Calculated properties

r2SCAN meta-GGA predicts that tetragonal Y₂TiNi₄Ge₃ (yttrium titanium nickel germanide) (P4̄m2, tetragonal) has a first-neighbor distance r(Ni–Ge) of 2.35 angstrom, a first-neighbor distance r(Ti–Ni) of 2.44 angstrom and a first-neighbor distance r(Y–Ge) of 2.99 angstrom.

r2SCAN meta-GGA gives CrRu2 (C2/m) a first-neighbor distance r(Cr–Ru) of 2.58 angstrom and a distance between nearest ruthenium atoms of 2.62 angstrom.

r2SCAN meta-GGA gives orthorhombic PdAgAu₆ intermetallic (Amm2, orthorhombic) a distance between nearest gold atoms of 2.84 angstrom, a first-neighbor distance r(Ag–Au) of 2.87 angstrom and a first-neighbor distance r(Pd–Au) of 2.87 angstrom.

r2SCAN+rVV10 gives C6H5O3N (P21/m) a first-neighbor distance r(H–O) of 1.04 angstrom, a first-neighbor distance r(C–H) of 1.08 angstrom, a first-neighbor distance r(C–O) of 1.21 angstrom, a first-neighbor distance r(O–N) of 1.32 angstrom and a first-neighbor distance r(C–N) of 1.35 angstrom.

r2SCAN meta-GGA predicts that trigonal MgZn₄O₅ (magnesium zinc oxide) (P3m1, trigonal) has a first-neighbor distance r(Mg–O) of 1.96 angstrom and a first-neighbor distance r(Zn–O) of 1.97 angstrom.

r2SCAN+U gives Sr2NiF7 (P21/c) a first-neighbor distance r(Ni–F) of 1.79 angstrom and a first-neighbor distance r(Sr–F) of 2.34 angstrom.

r2SCAN meta-GGA predicts that tetragonal LiBe₂AlS₄ (lithium beryllium aluminum sulfide) (I4̄2m, tetragonal) has a first-neighbor distance r(Be–S) of 2.15 angstrom, a first-neighbor distance r(Al–S) of 2.25 angstrom and a first-neighbor distance r(Li–S) of 2.32 angstrom.

r2SCAN meta-GGA predicts that RuAs3O9 (P-1) has a first-neighbor distance r(As–O) of 1.65 angstrom and a first-neighbor distance r(Ru–O) of 2.01 angstrom.